We ran rVV10 on a sheet of GeBi2S4 (space group R-3m) (2 layers) and found that its conduction band minimum below the vacuum level is 5.37 eV.